Simulation summary

Sr2SnBiO6 (Fm-3m) / AM05 / mean density of states in a window of roughly ±0.4 eV centred on E$_F$: 0.105 states/eV per atom
Cs$_2$In$_2$As$_2$O (C2/m, #12), (110) slab, 12.1-Å-thick slab / HSE12 (remark: doubtful: it includes the strain energy of another functional's geometry) / specific surface energy: 0.39 J/m^2
Zr$_4$Fe$_2$Pt$_2$SbAs$_3$ (C2, #5) / MACE-MPA-0 (machine-learned potential) / bulk modulus K: 151 GPa
zinc-blende ZnS (F$\bar{4}$3m, #216), substitutional Ir on the Zn site, 1 out of 16 / HSE06 hybrid DFT / calculated largest gap near E$_F$: 1.963 eV / calculated energy separation between the highest filled and lowest empty states: 1.963 eV / net μ$_{spin}$ per cell: 3 μ_B / largest local spin magnetic moment μ$_{spin}$: 1.830 μ_B [measured: undoped ZnS (sphalerite, F-43m): band gap 3.6 eV]
MoPd$_3$ (I4/mmm, #139), neutral Mo antisite on the Pd site (site 2 of 2), Mo-rich environment, 36 atoms per supercell / mBEEF (remark: doubtful: it includes the strain energy of another functional's geometry) / formation energy E$_f$: 0.50 eV
HfSTe (P$\bar{3}$m1, #164) / r2SCAN meta-GGA (remark: doubtful) / mean density of states in a window of roughly ±0.4 eV centred on E$_F$: 0.234 states/eV per atom
Ti$_6$CuTe$_2$ (P$\bar{6}$2m, #189), (10$\bar{1}$0) slab, 18.3-Å-thick slab / GGA-PBEsol / calculated bandgap: 0.00 eV
KNiRhCl$_6$ (P312, #149) / mBEEF / largest local spin magnetic moment μ$_{spin}$: 1.591 μ_B
TiMoS$_2$Te$_2$ (P$\bar{6}$m2, #187), substitutional Sb on the Mo site, 1 out of 4 / MS-PBEl / mean density of states in a window of roughly ±0.4 eV centred on E$_F$: 0.485 states/eV per atom
Y$_2$FeGa$_6$ (Fm$\bar{3}$m, #225) / MACE-MPA-0 (machine-learned potential) / isotropic shear modulus μ (Hill approximation): 40.05 GPa / polycrystalline Young's modulus (Hill): 102.5 GPa / C$_{11}$: 166.1 GPa / C$_{12}$: 33.54 GPa / C$_{44}$: 28.23 GPa / Hill-averaged Poisson ratio: 0.280
Zr$_4$Ir$_4$Cu$_4$AlGa$_3$ (P$\bar{4}$3m, #215) / GGA-PBEsol / average volume per atom: 15.3 Å3/atom
Cd$_2$HfSnO$_6$ (R3, #146), neutral O vacancy defect (site 2 of 2), relative to the pure elements, supercell of 30 atoms / r²SCAN+D3(BJ) (remark: doubtful: a label or description may not fit the structure that was computed) / formation energy E$_f$: 4.36 eV
Ba$_2$CuZn (P6$_3$/mmc, #194), substitutional Fe on the Cu site, 1 out of 8 / GGA-PBEsol (remark: doubtful) / substitutional energy: 1.30 eV
CaRuGa$_2$ (R$\bar{3}$m, #166) / GGA-PBEsol / mean density of states in a window of roughly ±0.4 eV centred on E$_F$: 0.497 states/eV per atom
Hg$_2$Zn$_3$Te$_5$ (Cm, #8), neutral Hg antisite on the Te site (site 3 of 5), relative to the pure elements, supercell of 30 atoms / GGA-PBEsol (remark: doubtful: it relaxed to a cell whose proportions differ from the given one's by over 8%) / formation energy E$_f$: 2.54 eV
TiPdGe (P31m, #157), substitutional Cr on the Ti site, 1 out of 9 / MACE-MPA-0 (machine-learned potential) / substitutional energy: 1.48 eV
MgCd$_7$Se$_6$Te$_2$ (C2, #5) / GW (G₀W₀@r²SCAN) / calculated largest gap near E$_F$: 1.564 eV / calculated energy separation between the highest filled and lowest empty states: 1.564 eV
TaMoN (Cm), B substituting for N, 1 in 12 / GGA-PBEsol / mean density of states in a window of roughly ±0.4 eV centred on E$_F$: 0.589 states/eV per atom
Cd$_2$Sn$_2$AsSb$_3$ (C2, #5), substitutional Ag on the Cd site, 1 out of 8 / GGA-PBEsol (remark: doubtful: it includes the strain energy of another functional's geometry) / substitutional energy: 0.65 eV
Hf$_2$SSe$_3$ (P3m1, #156), neutral Se vacancy defect (site 2 of 3), periodic cell with 24 atoms / DFT-LDA (remark: doubtful: the moment doesn't fit the electron count, so bands are partly filled on this k-mesh) / net μ$_{spin}$ per cell: 0.676 μ_B / largest local spin magnetic moment μ$_{spin}$: 0.055 μ_B
MgAgZn$_2$ (I$\bar{4}$m2, #119), neutral Ag antisite on the Mg site, periodic cell with 32 atoms / r2SCAN meta-GGA / average outward displacement of the defect's nearest neighbors: -0.015 Å / maximum host-atom displacement: 0.069 Å
RbBeCl$_3$ (Cmc2$_1$, #36) / TASK / effective mass of electrons: 0.50 m0
LaY3N4 (Pm-3m) / TPSSh / calculated bandgap: 0.37 eV
CdSn3Se4 (P4/mmm), (110) surface, 8.8 Å film / r2SCAN meta-GGA / specific surface energy: 0.26 J/m^2